Computed values

According to r2SCAN, AlInO₃ in R3c has a net spin moment of 0.0 Bohr magnetons per atom.
At the r²SCAN+rVV10 level, Bi₂Se₃ in P2₁/m shows a net spin moment of 0.0 Bohr magnetons per atom.
At the r2SCAN level, ZrSc₂N₃ in Immm shows a net spin moment of 0.0 Bohr magnetons per atom.
At the r2SCAN level, NaPO₃ in C2/c shows a net spin moment of 0.0 Bohr magnetons per atom.
According to r2SCAN, CaTh4(AsO4)6 in P1 has a net spin moment of 0.0 Bohr magnetons per atom.
At the r2SCAN level, Na2La2Ti2SiO10 in I4/mmm shows a net spin moment of 0.0 Bohr magnetons per atom.
At the r2SCAN level, ordered Sn₀.₅Ge₀.₂₅Si₀.₂₅ in I4̄2d shows a net spin moment of 0.0 Bohr magnetons per atom.
According to r2SCAN, AlNiGd₃O₇ in P6₃ (remark: the magnetic order is undecided) has a net spin moment of 0.0 Bohr magnetons per atom.
According to r²SCAN+rVV10, LaAsS in P4mm has a net spin moment of 0.0 Bohr magnetons per atom.
At the r²SCAN+rVV10 level, ZnAg₂SiO₄ in Pc shows a net spin moment of 0.0 Bohr magnetons per atom.
At the r²SCAN+rVV10 level, Pb₂Ra₃O₃ in P4/nmm shows a net spin moment of 0.0 Bohr magnetons per atom.
At the r2SCAN level, KBF4 in Ia-3d shows a net spin moment of 0.0 Bohr magnetons per atom.